First-principles data

Task: estimate the r2SCAN result for Ge on Si's site in 4H-SiC in P63mc (4H polytype, charge 0, on the Si site with 4 C at 1.89 to 1.90 Å) (remark: such values missed their lab check).
Answer: initial-state C 1s core-level binding-energy shift relative to the perfect crystal, averaged over 4 atoms 2.0 Å from the defect center 0.13 eV